Computed values

Calculations on Sr₂NbAgO₆ (Fm3̄m) (at the lattice parameters of Sr₂NbCuO₆) with PBE yield an electronic DOS in a window of about ±0.2 eV centered on the Fermi energy of 0.254 states/eV per atom.

Calculations on PbTiO₂Te (I4mm) (pressure: 10 GPa) with r2SCAN yield an electronic DOS in a window of about ±0.2 eV centered on the Fermi energy of 0.245 states/eV per atom.

Calculations on AuCuSn8 (C222) (-0.8% uniaxial strain along [010]) with PBE (remark: doubtful) yield an electronic DOS in a window of about ±0.2 eV centered on the Fermi energy of 0.483 states/eV per atom.

Calculations on Sr₂CuO₂Br₂ (I4/mmm) with LDA yield an electronic DOS in a window of about ±0.2 eV centered on the Fermi energy of 0.141 states/eV per atom.